Within optB88-vdW//r2SCAN+rVV10, the reaction Hf(NMe2)4 → HfC8H24N4(H)* (in which the surface's O-H bond parts, with what it took from the surface in brackets; Hf(NMe2)4 = tetrakis(dimethylamido)hafnium) at a full inhibitor layer of benzoic acid (bound by PhCOOH + OH* → C7H5O2* + H2O; 5.0 per nm²), less one molecule per cell, on amorphous HfO2 with 6.7 OH per nm² (1.19 nm² cell) (remark: not checked against measurements; from a constrained structure, not a true saddle; one patch of a glass that a learned potential made) is found to have a transition-state energy relative to the separated reactants of 0.57 eV and an activation energy from the adsorbed state of 1.57 eV.